Simulation summary

bare NiAl(110), reaction Ru(EtCp)2 → C14H17Ru* + H* (by C-H scission; Ru(EtCp)2 = bis(ethylcyclopentadienyl)ruthenium) at a full inhibitor layer of aniline (bound by aniline → C6H6N* + ½ H2; 4.3 per nm²), less one molecule per cell,, 0.92 nm² cell by optB88-vdW//r²SCAN+rVV10 (remark: not checked against measurements; crowded by its periodic images) => surface reaction barrier starting from the adsorbed state 2.01 eV